DFT results

[DFT-r2SCAN] BaMg2AgSi (space group I4mm, tetragonal), +2% (001) biaxial strain (remark: doubtful: the average over energy may be far from the value at the Fermi level itself, and can even change the other way): density of states within about 0.2 eV of the Fermi level = 0.423 states/eV per atom
[LAK] NbSn2Se6 (space group C2/m), at 1 GPa: density of states within about 0.2 eV of the Fermi level = 0.191 states/eV per atom
[optB88-vdW] Ca2In (space group P-62m, hexagonal) (remark: doubtful): density of states within about 0.2 eV of the Fermi level = 0.611 states/eV per atom
[DFT-r2SCAN] W, -2.25% axial strain in the [111] direction: density of states within about 0.2 eV of the Fermi level = 0.388 states/eV per atom, mean Fermi velocity = 8.510 10⁵ m/s, uniaxial stress, positive in tension = -10.81 GPa
[DFT-r2SCAN] NbMoGa6 (space group P4/mmm): density of states within about 0.2 eV of the Fermi level = 0.184 states/eV per atom, spin polarisation near the Fermi level = 54.89 %, shear modulus (Hill average) = 83.26 GPa, Young's modulus (Hill average) = 208.4 GPa, elastic constant C11 = 226.5 GPa, elastic constant C12 = 132.8 GPa
[DFT-r2SCAN] Sr3C (space group Cmme, orthorhombic), pressurized to 2 GPa: density of states within about 0.2 eV of the Fermi level = 0.976 states/eV per atom
[TM] Al6In2N (space group Fm-3m, cubic) (remark: doubtful): density of states within about 0.2 eV of the Fermi level = 0.300 states/eV per atom
[DFT-r2SCAN] LaPtPb2Si (space group I4mm, tetragonal), +1.2% axial strain in the [110] direction: density of states within about 0.2 eV of the Fermi level = 0.270 states/eV per atom, energy relative to the unstrained cell = 0.822 meV/atom, uniaxial stress, positive in tension = 0.784 GPa
[DFT-PBEsol] Pd4In (space group Imma, orthorhombic): density of states within about 0.2 eV of the Fermi level = 0.759 states/eV per atom
[HSE03] WB2 (space group R-3m, rhombohedral): density of states within about 0.2 eV of the Fermi level = 0.120 states/eV per atom, shear modulus (Hill average) = 263.0 GPa, Young's modulus (Hill average) = 623.9 GPa, elastic constant C11 = 588.8 GPa, elastic constant C12 = 192.9 GPa, elastic constant C13 = 120.3 GPa
[DFT-HSE06] Ga3Al2N2Sb3 (space group Cm, monoclinic): density of states within about 0.2 eV of the Fermi level = 0.052 states/eV per atom
[DFT-r2SCAN] Fe2Mn5Ni3 (space group C2/m, monoclinic), cell parameters taken from Fe2Pt5Ni3: density of states within about 0.2 eV of the Fermi level = 0.603 states/eV per atom, spin polarisation near the Fermi level = -45.25 %, largest spin moment on one atom = 3.870 μB
[DFT (LDA)] Ni3Pd3Ga2 (space group Pmmm, orthorhombic): density of states within about 0.2 eV of the Fermi level = 1.075 states/eV per atom, spin polarisation near the Fermi level = -19.11 %, largest spin moment on one atom = 0.238 μB
[DFT-PBEsol] VPtAl (space group P63/mmc), on the lattice of MnPtAl: density of states within about 0.2 eV of the Fermi level = 1.113 states/eV per atom, spin polarisation near the Fermi level = 10.24 %, shear modulus (Hill average) = 52.86 GPa, Young's modulus (Hill average) = 145.8 GPa, elastic constant C11 = 351.0 GPa, elastic constant C12 = 183.9 GPa
[MN12-L] IrAgCu2Al4 (space group P3m1, trigonal), -1.6% axial strain in the [0001] direction: density of states within about 0.2 eV of the Fermi level = 0.227 states/eV per atom
[DFT-HSE06] Cr3Cu (space group Cmmm, orthorhombic): density of states within about 0.2 eV of the Fermi level = 0.563 states/eV per atom, mean Fermi velocity = 4.951 10⁵ m/s
[vdW-DF3-opt2] ordered Hf0.5Zr0.5PtPd2 (space group P4/mmm, tetragonal), +0.8% (110) biaxial strain (remark: doubtful: the average over energy may be far from the value at the Fermi level itself, and can even change the other way): density of states within about 0.2 eV of the Fermi level = 0.307 states/eV per atom
[DFT-r2SCAN] LaRu2FeO6 (space group R3, rhombohedral), +2.4% (0001) biaxial strain: density of states within about 0.2 eV of the Fermi level = 0.425 states/eV per atom, spin polarisation near the Fermi level = -99.70 %, largest spin moment on one atom = 3.910 μB, energy relative to the unstrained cell = 9.912 meV/atom, mean in-plane stress, positive in tension = 5.925 GPa
[DFT-r2SCAN] AuSbSn (space group R-3m, rhombohedral) (remark: doubtful: it relaxed to a cell whose proportions differ from the given one's by over 8%): density of states within about 0.2 eV of the Fermi level = 0.399 states/eV per atom
[DFT-r2SCAN] ZrMo2CrN4 (space group P3m1, trigonal): density of states within about 0.2 eV of the Fermi level = 0.323 states/eV per atom, spin polarisation near the Fermi level = 5.06 %, largest spin moment on one atom = 2.681 μB
[DFT (LDA)] NpPt (space group Cmcm), +2% biaxial strain in the (001) plane: density of states within about 0.2 eV of the Fermi level = 4.049 states/eV per atom, mean Fermi velocity = 0.963 10⁵ m/s, spin polarisation near the Fermi level = 83.56 %, largest spin moment on one atom = 3.390 μB
[r2SCAN+rVV10+SOC] ZrTaSe2Te2 (space group P-3m1, trigonal): density of states within about 0.2 eV of the Fermi level = 0.465 states/eV per atom
[WC] V2N (space group I4_1/amd, tetragonal): density of states within about 0.2 eV of the Fermi level = 0.904 states/eV per atom
[rev-vdW-DF2] Mn2Fe5Co (space group P4mm, tetragonal): density of states within about 0.2 eV of the Fermi level = 0.947 states/eV per atom, spin polarisation near the Fermi level = 45.00 %, largest spin moment on one atom = 2.504 μB
[HSE03] UBi (space group Pm-3m): density of states within about 0.2 eV of the Fermi level = 0.737 states/eV per atom, spin polarisation near the Fermi level = 51.19 %, largest spin moment on one atom = 2.817 μB; vs observed: UBi (Fm-3m): ordered moment = 3 μB (for U, neutron diffraction)
[rMS-RPBEl] In3AlN3Sb (space group P3m1): density of states within about 0.2 eV of the Fermi level = 0.189 states/eV per atom
[WC] TiCrIrZn (space group F-43m, cubic), -1% axial strain in the [001] direction: density of states within about 0.2 eV of the Fermi level = 0.265 states/eV per atom, mean Fermi velocity = 2.217 10⁵ m/s, spin polarisation near the Fermi level = -69.00 %, largest spin moment on one atom = 2.622 μB, magnetocrystalline anisotropy (positive for an easy axis) = -0.036 meV/atom, magnetocrystalline anisotropy per volume (positive for an easy axis) = -0.420 MJ/m³
[HISS+SOC] TaAl8 (space group I4/mmm, tetragonal): density of states within about 0.2 eV of the Fermi level = 0.469 states/eV per atom
[DFT-HSE06] MoNi5 (space group P-62m, hexagonal), pressurized to 20 GPa: density of states within about 0.2 eV of the Fermi level = 0.465 states/eV per atom
[DFT-HSE06] Rh2NiAl4 (space group R-3m): density of states within about 0.2 eV of the Fermi level = 0.205 states/eV per atom
[DFT-PBEsol] V6Cu3Ag (space group Amm2, orthorhombic), -1% (100) biaxial strain: density of states within about 0.2 eV of the Fermi level = 0.770 states/eV per atom, energy relative to the unstrained cell = 2.685 meV/atom, mean in-plane stress, positive in tension = -3.460 GPa
[DFT-r2SCAN] La3Ni4Ga2 (space group C2/m), +0.8% biaxial strain in the (100) plane: density of states within about 0.2 eV of the Fermi level = 0.742 states/eV per atom, energy relative to the unstrained cell = 0.548 meV/atom, mean in-plane stress, positive in tension = 0.682 GPa